Computed values

Cd3B2O6 in P-1, triclinic, Vac_Cd^{0} (site 3 of 3), 44-atom cell by BEEF-vdW (remark: doubtful: the moment doesn't fit the electron count, so bands are partly filled on this k-mesh) -> net spin moment of the cell 0.972 μB, largest spin moment on one atom 0.120 μB